Computed values

Calculations on neutral hydrogen at an interstitial site in hexagonal Cu3Ga2Sc (space group P63/mmc, #194) (36-atom supercell) with r2SCAN yield a displacement d_max of the most displaced host atom of 0.358 Å.
Calculations on neutral boron at an interstitial site in rhombohedral Bi4SSe2 (space group R-3m, #166) (28-atom supercell) with r2SCAN+D3(BJ) yield a displacement d_max of the most displaced host atom of 0.831 Å.
Calculations on the neutral zinc self-interstitial in monoclinic Ba2In2Zn3 (space group C2/m, #12) (28-atom supercell) with PBEsol yield a displacement d_max of the most displaced host atom of 0.666 Å.
Calculations on neutral argon at an interstitial site in hexagonal AlC2GeNb4 (space group P-6m2, #187) (32-atom supercell) with r2SCAN yield a displacement d_max of the most displaced host atom of 1.323 Å.
Calculations on a neutral fluorine vacancy defect (site 8 of 10) in triclinic CrF5SZn (space group P1, #1) (32-atom supercell) with HSE06 yield a displacement d_max of the most displaced host atom of 2.421 Å.
With r2SCAN, we obtain for a neutral titanium-on-hafnium antisite (site 3 of 3) in rhombohedral Hf3N5TiV (space group R3m, #160) (40-atom supercell) (remark: doubtful: the cells may differ in a second way, such as a distortion that only some of them made, so their differences needn't come from the stated change) a displacement d_max of the most displaced host atom of 0.196 Å.
With r2SCAN, we obtain for neutral oxygen at an interstitial site in orthorhombic AuBaSn (space group Imm2, #44) (24-atom supercell) a displacement d_max of the most displaced host atom of 0.185 Å.
Calculations on a neutral O interstitial in Na2ZnGeO4 (space group Pc) (32-atom cell) with r2SCAN yield a displacement d_max of the most displaced host atom of 0.635 Å.
Calculations on the neutral calcium self-interstitial in orthorhombic CaGa4Ni (space group Pmma, #51) (24-atom supercell) with PBEsol yield a displacement d_max of the most displaced host atom of 0.831 Å.
With r2SCAN, we obtain for a neutral Ti interstitial in Ti8CO4 (space group P-4m2) (26-atom cell) a displacement d_max of the most displaced host atom of 1.012 Å.
Calculations on a neutral Ga vacancy (9-fold site) in Sr3Ga3Al2 (space group P21/m) (32-atom cell) with r2SCAN yield a displacement d_max of the most displaced host atom of 0.234 Å.
Calculations on a neutral aluminum-on-iron antisite (14-fold site) in hexagonal Al2BFe6 (space group P-62m, #189) (27-atom supercell) with r2SCAN yield a displacement d_max of the most displaced host atom of 0.098 Å.
With PBEsol, we obtain for a neutral fluorine vacancy defect (site 1 of 2) in rhombohedral BiCsF6Rb2 (space group R3, #146) (40-atom supercell) a displacement d_max of the most displaced host atom of 0.196 Å.
With r2SCAN, we obtain for a neutral O vacancy (next to 1 V) in HfV2WO10 (space group P4) (28-atom cell) a displacement d_max of the most displaced host atom of 1.024 Å.
With r2SCAN, we obtain for the neutral strontium self-interstitial in tetragonal Al7SiSr2 (space group P-4m2, #115) (40-atom supercell) a displacement d_max of the most displaced host atom of 1.379 Å.
With r2SCAN, we obtain for neutral oxygen at an interstitial site in monoclinic N5TaW4 (space group Cm, #8) (30-atom supercell) a displacement d_max of the most displaced host atom of 0.552 Å.
With r2SCAN, we obtain for the neutral lanthanum self-interstitial in triclinic IrLa6P2Se3 (space group P-1, #2) (36-atom supercell) a displacement d_max of the most displaced host atom of 0.488 Å.
With HSE06, we obtain for neutral copper at an interstitial site in monoclinic Ba3Cl2O5W (space group P21/m, #11) (44-atom supercell) a displacement d_max of the most displaced host atom of 0.754 Å.
With r2SCAN, we obtain for the neutral arsenic self-interstitial in monoclinic ordered Ga0.25Al0.75As0.625Sb0.375 (space group Cm, #8) (48-atom supercell) a displacement d_max of the most displaced host atom of 1.256 Å.
Calculations on a neutral scandium-on-rhodium antisite in tetragonal BCu2Rh4Sc2 (space group I4/mmm, #139) (36-atom supercell) with r2SCAN yield a displacement d_max of the most displaced host atom of 0.260 Å.
With r2SCAN, we obtain for the neutral oxygen self-interstitial in cubic Cr2CuO4 (space group Fd-3m, #227) (28-atom supercell) a displacement d_max of the most displaced host atom of 0.725 Å.
Calculations on neutral hydrogen at an interstitial site in tetragonal BiScSe (space group P4/nmm, #129) (24-atom supercell) with r2SCAN yield a displacement d_max of the most displaced host atom of 0.193 Å.
Calculations on neutral hydrogen at an interstitial site in orthorhombic Co5Ti6 (space group Cmmm, #65) (33-atom supercell) with PBEsol yield a displacement d_max of the most displaced host atom of 0.044 Å.
Calculations on a neutral oxygen vacancy defect (next to 2 Ni) in rhombohedral BiInNi2O6 (space group R3, #146) (40-atom supercell) with r2SCAN yield a displacement d_max of the most displaced host atom of 0.264 Å.
With r2SCAN, we obtain for a neutral H interstitial in CoPd2Ni2 (space group I4/mmm) (25-atom cell) a displacement d_max of the most displaced host atom of 0.070 Å.
Calculations on neutral carbon at an interstitial site in rhombohedral RhRu5 (space group R32, #155) (24-atom supercell) with r2SCAN yield a displacement d_max of the most displaced host atom of 0.120 Å.
With PBEsol, we obtain for the neutral phosphorus self-interstitial in orthorhombic As3In7NP3 (space group Imm2, #44) (28-atom supercell) a displacement d_max of the most displaced host atom of 1.341 Å.
Calculations on the neutral phosphorus self-interstitial in rhombohedral ordered InP0.125As0.375Sb0.5 (space group R3m, #160) (48-atom supercell) with r2SCAN yield a displacement d_max of the most displaced host atom of 1.456 Å.
Calculations on neutral lithium at an interstitial site in cubic O4SiTi (space group F-43m, #216) (24-atom supercell) with r2SCAN yield a displacement d_max of the most displaced host atom of 0.061 Å.
Calculations on the neutral selenium self-interstitial in rhombohedral BiKSSe (space group R3m, #160) (28-atom supercell) with HSE06 yield a displacement d_max of the most displaced host atom of 1.435 Å.
With r2SCAN, we obtain for the neutral carbon self-interstitial in hexagonal AlC2SiTi4 (space group P-6m2, #187) (32-atom supercell) a displacement d_max of the most displaced host atom of 0.156 Å.
Calculations on the neutral magnesium self-interstitial in monoclinic Ag4Ca3Mg7 (space group C2/m, #12) (42-atom supercell) with r2SCAN yield a displacement d_max of the most displaced host atom of 0.745 Å.